DFT results

orthorhombic Ca2ZrTiO6 [Amm2, No. 38] by PBEsol → lowest zone-center optical phonon frequency (negative if imaginary) -58.01 cm⁻¹, relative permittivity ε_r (electronic contribution, averaged over directions) 4.743
CdI2, sheet by PBE → lowest zone-center optical phonon frequency (negative if imaginary) 44.70 cm⁻¹
rhombohedral BaAl2HfO6 [R32, No. 155] by MACE-MPA-0+D3(BJ) (machine-learned potential) → lowest zone-center optical phonon frequency (negative if imaginary) -237.3 cm⁻¹
rhombohedral ZnCdGaAl3O8 [R3m, No. 160], -0.75% (0001) biaxial strain by MACE-MPA-0 (machine-learned potential) → lowest zone-center optical phonon frequency (negative if imaginary) 146.6 cm⁻¹
hexagonal Ga2TeSe [P-6m2, No. 187], at p = 3 GPa by PBE+D3(BJ) → lowest zone-center optical phonon frequency (negative if imaginary) 33.99 cm⁻¹
trigonal CdBeSSe [P3m1, No. 156] by PET-MAD-S 1.6+D3(BJ) (machine-learned potential) → lowest zone-center optical phonon frequency (negative if imaginary) 75.10 cm⁻¹
β-lithium aluminide [Fd-3m, No. 227], +2% (111) biaxial strain by PBE → lowest zone-center optical phonon frequency (negative if imaginary) 252.3 cm⁻¹
trigonal TaVN [P3m1, No. 156] by PET-OMAD-S (machine-learned potential) → lowest zone-center optical phonon frequency (negative if imaginary) 135.5 cm⁻¹